crystal, symmetry, system, method, result
monoclinic GeCu2O4, "C2/c, No. 15", ε_biax = -1% in the (110) plane, HSE06, atomic volume 10.8 Å^3/atom
rhombohedral Zn3Sb2, "R-3c, No. 167", -, PBEsol, electronic density of states near the Fermi level (within about 0.2 eV) 0.116 states/eV per atom; total energy with respect to the C2/m structure 25.89 meV/atom